Computed values

IrPTe (space group P213)
functional: DFT-PBEsol
static dielectric constant: 23.9

Mg6SSe2Te3 (space group Pm)
functional: DFT-PBEsol
static dielectric constant: 7.8

Ba2CaH6 (space group Fm-3m)
functional: r²SCAN+D3(BJ)
static dielectric constant: 45.2

RbIBr2 (space group P63/mmc)
functional: DFT-r2SCAN
static dielectric constant: 5.5

BaNa2SiSe4 (space group I-42m)
functional: DFT-PBEsol
static dielectric constant: 11.2

Mg2SnS3 (space group P-3m1)
functional: DFT-PBEsol
static dielectric constant: 35.7

chalcopyrite zinc silicon nitride
functional: SOGGA
static dielectric constant: 9.5

wurtzite ZnS (space group P63mc)
functional: DFT-r2SCAN
static dielectric constant: 8.4
observed: ZnS (phase not stated): static permittivity = 8.3 (300 K)

SnCuLaS3 (space group P21/m), +2% biaxial strain in the (001) plane
functional: DFT-PBEsol
static dielectric constant: 23.4

ThCaCs2Se4 (space group P2/m)
functional: DFT-r2SCAN
static dielectric constant: 10.7

SrSiN2 (space group I-42d)
functional: DFT-PBEsol
static dielectric constant: 14.7

PdCs2F6 (space group P-3m1), at 20 GPa
functional: DFT-r2SCAN
static dielectric constant: 4.7

In2Sc3Lu2N7 (space group R3m)
functional: DFT-PBEsol
remark: doubtful
static dielectric constant: 49.3

RhCaO6Br (space group P312)
functional: DFT-PBEsol
remark: doubtful
static dielectric constant: 20.6

LiNbIrIn (space group F-43m)
functional: DFT-PBEsol
remark: doubtful
static dielectric constant: 39.6

Sc3Rb3Te4Se2 (space group C2/m)
functional: DFT-PBEsol
static dielectric constant: 16.2